{"formula": "isolated slab with 3 metal-atom layers built from bulk antipolar Pbca HfO₂ in the (210) orientation", "case": "indexed on a 10.0 × 5.2 × 5.0 Å cell, bare", "xc": "r²SCAN on r²SCAN+rVV10 geometries", "remark": "not checked against measurements; it may have no barrier to the lower form; only metastable", "absolute electrostatic potential energy difference between the vacuum regions on either side of the slab [eV]": 0.27}
{"formula": "isolated slab with 3 metal-atom layers built from bulk antipolar Pbca Hf₀.₅Zr₀.₅O₂ in the (011) orientation", "case": "indexed on a 10.0 × 5.2 × 5.1 Å cell, Hf and Zr in alternate planes, bare", "xc": "PBEsol on r²SCAN+rVV10 geometries", "remark": "not checked against measurements; the film left that phase as it relaxed, and what it became depends on the search", "absolute electrostatic potential energy difference between the vacuum regions on either side of the slab [eV]": 0.02}